When CHC(C)O(ads) on Ir(211) is calculated with rev-vdW-DF2, the shortest adsorbate-to-substrate C–Ir bond distance is 1.97 Å, the maximum C–C bond distance in the adsorbate is 1.50 Å, the adsorbate C–H bond length is 1.10 Å and the adsorbate C–O bond length is 1.22 Å.
When adsorbed CH₃CH₂CH₂CH₂ on Al/Ir-terminated IrAl(110) is calculated with rev-vdW-DF2, the shortest adsorbate-to-substrate C–Ir bond distance is 2.20 Å, the maximum C–C bond distance in the adsorbate is 1.53 Å and the adsorbate C–H bond length is 1.15 Å.